| Compound | Symmetry | Functional | Remark | Bulk modulus [GPa] | measured |
|---|---|---|---|---|---|
| KBaAs | F-43m | PET-MAD-S 1.6+D3(BJ) (machine-learned potential) | - | 24 | - |
| orthorhombic MgSe₂Zn | Pmc2₁, No. 26 | PET-OMAD-S (machine-learned potential) | - | 53 | - |
| hexagonal NiSb₂W | P6₃/mmc, No. 194 | DFT (PBEsol) | - | 145 | - |
| Co7Pd2 | P-62m | r2SCAN meta-GGA | - | 204 | - |
| MoAg2 | Immm | EAM (force field) | - | 119 | - |
| tetragonal GaKPbS₄ | I4̄, No. 82 | PBEsol+D3(BJ) | - | 19 | - |
| tetragonal Cd₈Pt | I4/mmm, No. 139 | PET-OMAD-S (machine-learned potential) | doubtful: the cell is unstable against strain in DFT | 83 | - |
| cubic perovskite NaO₃Ta | - | DFT-LDA | - | 222 | - |
| Ti3Co5 | Cmmm | MACE-MPA-0 (machine-learned potential) | - | 179 | - |
| o-N₄Zr₃ | - | DFT (PBEsol) | - | 210 | N4Zr3 (cubic (c-N4Zr3), I-43d): bulk modulus 219 GPa |
| hexagonal Ga₂LaNi₄Y | P6̄m2, No. 187 | HSE06 hybrid DFT | - | 94 | - |
| cubic In₅O₈Sr | F4̄3m, No. 216 | MACE-MPA-0 (machine-learned potential) | - | 112 | - |